Computed values

PBEsol (partly with r2SCAN force constants) + T-matrix and Boltzmann transport gives an Y dopant on an In site (Y_In) in ZnInGaO4 (indium gallium zinc oxide) (R3m, No. 160) (ordered structure, neutral charge state, defect concentration 1×10²⁰ cm⁻³) (remark: the same calculation in r2SCAN missed its lab check; the real, disordered material conducts heat much less well) a mean phonon-defect scattering rate (3 THz) of 8.8 ns⁻¹.